DFT results

wurtzite GaN (P63mc), Sn on Ga's site, charge +1, no free-carrier scattering, 1e20 defects/cm³, averaged over directions | HSE06 (partly with r2SCAN force constants) + T-matrix and Boltzmann transport (remark: the same calculation in r2SCAN missed its lab check on dopants that give free carriers) | lattice thermal conductivity at 300 K (with only the defect's mass change): 168 W/(m K)